DFT results

crystal	space group	theory	result
cubic Fe8Mn3Si5	No. 221	MS-PBEl	mean density of states in a window of roughly ±0.4 eV centred on E_F 0.515 states/eV per atom; spin polarization ratio near the Fermi energy 97.80 %; maximum site-projected spin moment 2.710 Bohr magnetons
monoclinic Ga4InP3NSb	No. 8	WC	mean density of states in a window of roughly ±0.4 eV centred on E_F 0.119 states/eV per atom